{"formula": "Nb4Mn3Fe", "sg": "Pmmm", "case": "neutral Nb vacancy (next to 8 Mn), 32-atom cell, from the pure elements", "xc": "MACE-MPA-0 (machine-learned potential)", "formation energy [eV]": 3.13}
{"formula": "In2Sb4Se4Te5", "sg": "Cm, monoclinic", "xc": "rVV10", "density of states within about 0.4 eV of the Fermi level [states/eV per atom]": 0.231}
{"formula": "Zr5FeSb3", "sg": "P63/mcm, hexagonal", "case": "nickel-on-iron substitution, substituted fraction x = 1/4", "xc": "HSE06 hybrid DFT", "density of states within about 0.4 eV of the Fermi level [states/eV per atom]": 0.499, "spin polarisation near the Fermi level [%]": 3.85, "net spin moment of the cell [μB]": 6.085, "largest spin moment on one atom [μB]": 2.875}
{"formula": "Ti3Pd4In2", "sg": "P-3m1", "case": "(10-10) surface, 7.7 Å film", "xc": "r2SCAN meta-GGA", "mean distance to the nearest neighbour [Å]": 2.684, "distance between the film's outermost nuclei [Å]": 6.285, "shortest distance between two atoms [Å]": 2.640}
{"formula": "Ta3Ru", "sg": "Pm-3n, cubic", "case": "neutral tantalum vacancy, cell size N_atoms = 32", "xc": "HSE03", "density of states within about 0.4 eV of the Fermi level [states/eV per atom]": 0.583}
{"formula": "Cu3V2O8", "sg": "P-1", "case": "Ge substituting for V, 1 in 4", "xc": "DFT (PBEsol)", "remark": "doubtful: two programs disagree under PBEsol", "density of states within about 0.4 eV of the Fermi level [states/eV per atom]": 0.318, "net spin moment of the cell [μB]": 2.953}
{"formula": "Cs2CdGeTe4", "sg": "I-42m, tetragonal", "case": "(100) surface plane, film thickness 9.0 Å", "xc": "WC", "ionization energy [eV]": 5.11}
{"formula": "RbGaF3", "sg": "P-1", "xc": "DFT (PBEsol)", "calculated band gap [eV]": 4.82}